Calculated properties

DFT-PBEsol gives SrPdTe [P-6m2] an enthalpy of formation of -1.16 eV/atom.
DFT-PBEsol gives hexagonal GaAlZr<sub>6</sub>P [#174] an enthalpy of formation of -0.70 eV/atom.
DFT (LDA) predicts that trigonal ordered Ta<sub>0.5</sub>Nb<sub>0.5</sub>W<sub>2</sub> [#164] (remark: doubtful: it includes the strain energy of another functional's geometry) has an enthalpy of formation of -0.07 eV/atom.
DFT-r2SCAN gives monoclinic ZnAgAu<sub>6</sub>Ba<sub>2</sub> [#12] an enthalpy of formation of -0.49 eV/atom.
DFT-PBEsol predicts that trigonal Ga<sub>3</sub>NiCo<sub>2</sub> [#164] has an enthalpy of formation of -0.34 eV/atom.
DFT-HSE06 gives tetragonal Ni<sub>2</sub>Ru<sub>4</sub>LuY<sub>5</sub> [#139] an enthalpy of formation of -0.48 eV/atom.
DFT-HSE06 predicts that tetragonal TaZr<sub>2</sub>Si<sub>2</sub> [#127] (remark: doubtful: it includes the strain energy of another functional's geometry) has an enthalpy of formation of -0.95 eV/atom.
SCAN+rVV10 gives Sn2HgBi2 [P-1] (remark: doubtful: it includes the strain energy of another functional's geometry) an enthalpy of formation of 0.07 eV/atom.
DFT-r2SCAN predicts that CoAu2CuSn4 [P3m1] has an enthalpy of formation of -0.04 eV/atom.
PET-OMAD-S (machine-learned potential) predicts that tetragonal TiAg<sub>2</sub>MgS<sub>4</sub> [#82] has an enthalpy of formation of -0.84 eV/atom.
DFT-HSE06 predicts that tetragonal IrLaMgGe<sub>2</sub> [#119] (remark: doubtful: it includes the strain energy of another functional's geometry) has an enthalpy of formation of -0.75 eV/atom.
PET-MAD-S 1.6 (machine-learned potential) predicts that rhombohedral SrGeF<sub>6</sub> [#166] has an enthalpy of formation of -3.35 eV/atom.